First-principles data

| Compound | Space group | System | Theory | Result |
|---|---|---|---|---|
| ditungsten nitride | I41/amd, tetragonal | random substitution of nitrogen by hydrogen, concentration 19% on the nitrogen sublattice, 6.2 per 100 sites overall | DFT (PBEsol) | typical distance from H to the nearest H 3.93 Å; typical distance from H to the nearest N 2.91 Å; typical distance from H to the nearest W 1.99 Å; typical distance from N to the nearest N 2.83 Å; typical distance from N to the nearest W 2.10 Å; typical distance from W to the nearest W 2.73 Å |
| tantalum mononitride | P-6m2, hexagonal | random substitution of nitrogen by hydrogen, concentration 12% on the nitrogen sublattice, 5.9 per 100 sites overall | DFT (PBEsol) | typical distance from H to the nearest H 3.00 Å; typical distance from H to the nearest N 2.62 Å; typical distance from H to the nearest Ta 2.04 Å; typical distance from N to the nearest N 2.87 Å; typical distance from N to the nearest Ta 2.20 Å; typical distance from Ta to the nearest Ta 2.87 Å |
| TiC | Fm-3m | randomly placed H atoms on C sites, 5.8 per 100 lattice sites, or 12% of the C sites | DFT (PBEsol) | typical distance from H to the nearest H 3.06 Å; typical distance from H to the nearest C 2.96 Å; typical distance from H to the nearest Ti 2.09 Å; typical distance from C to the nearest C 3.02 Å; typical distance from C to the nearest Ti 2.06 Å; typical distance from Ti to the nearest Ti 2.96 Å |
| copper | Fm-3m, cubic | random distribution of interstitial hydrogen, N_defects/N_sites = 2.9/100 | DFT (PBEsol) | typical distance from H to the nearest H 3.80 Å; typical distance from H to the nearest Cu 1.81 Å; typical distance from Cu to the nearest Cu 2.50 Å |